## Ge₃SiO₈ (space group #71), uniaxial strain ∥ [100]: -3.6%, transverse dimensions constant
PBE0@PBE results
calculated band gap: 5.23 eV

## cubic perovskite cesium cadmium fluoride, +1.2% axial strain in the [001] direction
HSE06@PBE results
calculated band gap: 5.27 eV

## SiGe5N8 (space group Pm), +0.75% biaxial strain in the (010) plane
BLYP results
calculated band gap: 2.47 eV

## PbZrO3 (space group Pnma)
r²SCAN results
calculated band gap: 3.14 eV

## HP3-silicon disulfide
PBEsol0 results
calculated band gap: 4.47 eV

## Ga2AlP3 (space group P3m1), on the lattice of Ga2AlAs3
HSEsol results
calculated band gap: 1.65 eV

## Ge3C (space group P3m1), +0.8% biaxial strain in the (0001) plane
r²SCAN results
calculated band gap: 0.00 eV

## SnGeTe2 (space group Cm)
GW (G0W0@PBE) results
remark: doubtful: the step to a band edge, which was taken from another method's bands, may not hold here
calculated band gap: 0.31 eV